1. Cu3(PO4)2 (P-1), species: CuP2O6, start: crystal: DFT-r2SCAN energy to give off solid CuP2O6 0.84 eV per formula unit of CuP₂O₆, relative mass loss Δm/m_0 for the first CuP2O6 release step 58.2 %